DFT results

formula, symmetry, case, method, remark, result, experimental value
Sb3AsS6, Pmc21, "sheet, 1 layer", rVV10, -, calculated energy band gap 1.0 eV, -
InAlSe2, I4/mcm, "Te substituting for Se, 1 in 16", DFT-PBEsol, -, N(E) within ~0.4 eV of EF 0.122 states/eV per atom, -
Sc8GeAs5, I-4, "neutral As vacancy (site 2 of 2), 28-atom cell, from the pure elements", DFT-PBEsol, -, defect formation energy 3.8 eV, -
triclinic CuNb₂O₆ (copper(II) niobate), P1̄, "(100)-oriented surface, 7.3 Å film", r2SCAN+D3(BJ), not the ground state, electron affinity χ 5.4 eV, -
Mg2NiAg, Fm-3m, "(110) surface, 8.9 Å film", DFT (LDA), doubtful: it includes the strain energy of another functional's geometry, surface energy σ 1.2 J/m², -
orthorhombic Pb₂SeTe, Pmmn, "antimony-for-tellurium substitution (Sb_Te), 1 in 8", hybrid DFT (HSE06), doubtful: it includes the strain energy of another functional's geometry, substitution energy 1.4 eV, -
monoclinic Zr₃NbSi₄C₈, Pm, "boron-for-carbon substitution (B_C) (site 1 of 8), 1 in 16", SevenNet-0 (machine-learned potential), -, substitution energy 1.2 eV, -
ilmenite-type magnesium metasilicate, -, "rhenium-for-silicon substitution (Re_Si), 1 in 8", DFT (r2SCAN), -, calculated largest eigenvalue gap in the neighborhood of the Fermi level 2.147 eV; calculated energy of the lowest unoccupied state relative to the highest occupied state 2.147 eV, "undoped MgSiO3 (enstatite, Pbca): band gap = 8.8 eV (300 K, normal-incidence specular reflectance)"
Mn8N, -, "(111) film, about 8 Å thick", DFT (r2SCAN), doubtful: the cell isn't fully relaxed, magnetic moment per atom 3.0 μB/atom, -
AuSnAs, C2, "(100) surface, 13.3 Å film", optB88-vdW, -, surface energy σ 0.5 J/m², -
TaNbN, Cm, -, DFT (r2SCAN), -, N(E) within ~0.4 eV of EF 0.372 states/eV per atom, -
tetragonal Ca₂RhPd₃Ge₄, P4̄m2, "neutral vacant palladium site (Va_Pd) (4-fold site), 40-atom cell, from the pure elements", DFT (r2SCAN), -, defect formation energy 1.8 eV, -